DFT results

| formula | space group | theory | remark | mean electron mass [m_e] |
|---|---|---|---|---|
| C4H8N10O8 | P-1 | vdW-DF2 | doubtful | 5.12 |